Computed values

## Cd$_{4}$TeSe$_{3}$ (P-43m)
r2SCAN+rVV10 results
hydrostatic pressure coefficient of the energy gap: 38.2 meV/GPa
calculated V(dE_g/dV): -1.94 eV
calculated derivative of the smallest direct gap with respect to ln V: -1.94 eV
K: 50.8 GPa

## Ta4FeRu3 (I4/mmm)
r2SCAN results
electric field gradient V$_{zz}$ at Ta: -3.26 ×10²¹ V/m²
asymmetry parameter of the electric field gradient at Ta: 0.92
magnitude of the Ta quadrupole coupling constant: 250 MHz
highest Ta NQR frequency: 48.8 MHz
electric field gradient V$_{zz}$ at Fe: 0.97 ×10²¹ V/m²
asymmetry parameter of the electric field gradient at Fe: 0.00

## Eu2Cu(SO4)2(OH)4 (P21/c)
r2SCAN+U results
magnitude of the S quadrupole coupling constant: 4.34 MHz
highest S NQR frequency: 2.41 MHz

## Pu$_{2}$CoBa$_{3}$O$_{9}$ (P-3m1)
r2SCAN+U results
electron effective mass for density of states calculations: 24 m_0
effective density of states for electrons at T = 300 K: 3e+21 per cm³
splitting between the lowest CB and the next like-spin CB: 0.00 eV
hole effective mass: 9.9 m_0
m*$_{DOS}$,h: 12 m_0
effective density of states for holes at T = 300 K: 9.8e+20 per cm³

## Al$_{16}$Ni$_{3}$Hf$_{4}$ (P4/mmm)
r2SCAN results
electric field gradient V$_{zz}$ at Hf: 7.93 ×10²¹ V/m²
asymmetry parameter of the electric field gradient at Hf: 0.33
magnitude of the Hf quadrupole coupling constant: 646 MHz
highest Hf NQR frequency: 137 MHz

## V$_{2}$TiCeO$_{6}$ (P1)
r2SCAN+U results
formation energy per atom: -3.0 eV/atom

## LiNpSbS4 (Imma)
r2SCAN+rVV10 results
n(S 3p) per atom summed over filled states: 4.6
VBM-referenced center of mass of the occupied S 3p partial DOS: -2.96 eV

## Nb$_{2}$Rb$_{5}$S$_{4}$Cl$_{9}$ (Immm)
r2SCAN+rVV10 results
electric field gradient V$_{zz}$ at Nb: 10.1 ×10²¹ V/m²
asymmetry parameter of the electric field gradient at Nb: 0.30
magnitude of the Nb quadrupole coupling constant: 78.2 MHz
highest Nb NQR frequency: 12.9 MHz
electric field gradient V$_{zz}$ at S: 19.0 ×10²¹ V/m²
asymmetry parameter of the electric field gradient at S: 0.22

## BiLa$_{5}$ (Cmmm)
r2SCAN results
net spin moment: 0.0 Bohr magnetons per atom

## BiY$_{6}$Sb$_{2}$Se$_{3}$ (C2/m)
r2SCAN+rVV10 results
bare conduction-electron plasma energy E$_{p}$: 3.96 eV
lowest of the three principal unscreened plasma energies: 3.76 eV
first (lowest) plasmon energy: 15.43 eV
fraction of incident sunlight absorbed by an opaque specimen: 59 %
visible transmittance T$_{vis}$ at a film thickness of 10 nm: 52 %
spectral width of the indefinite-permittivity range: 0.00 eV

## CaInF3 (R3m)
r2SCAN results
elastic constant C$_{11}$: 82.7 GPa
elastic constant C$_{12}$: 45.3 GPa
elastic constant C$_{13}$: 28.7 GPa
elastic constant C$_{33}$: 32.0 GPa
elastic constant C$_{44}$: 23.4 GPa
elastic constant C$_{14}$: 5.2 GPa

## ZrHg$_{3}$Se$_{2}$Cl$_{6}$ (P-3m1)
r2SCAN+rVV10 results
hole effective mass in the ab plane: 1.9 m_0
effective mass of holes in the c direction: 1.6 m_0